Simulation summary

At the r2SCAN+rVV10 level, a rhombohedral HfO$_2$ (111) slab model (space group R3, No. 146, 5 cation layers, no substrate) (indexed on a 5.1 × 5.1 × 5.1 Å cell, with 2 × (O replaced by 2 F) on each face per 44 Å² cell, faces named by its polarization as cut) (remark: not checked against measurements; the film left that phase as it relaxed, and what it became depends on the search) shows a ⟨q$_{Bader}$⟩ of cations in cation layer 1 (numbered from the surface that P points to) of 2.68 e, a ⟨q$_{Bader}$⟩ of cations in cation layer 2 (numbered from the surface that P points to) of 2.66 e, a ⟨q$_{Bader}$⟩ of cations in cation layer 3 (numbered from the surface that P points to) of 2.66 e, a ⟨q$_{Bader}$⟩ of cations in cation layer 4 (numbered from the surface that P points to) of 2.66 e and a ⟨q$_{Bader}$⟩ of cations in cation layer 5 (numbered from the surface that P points to) of 2.68 e.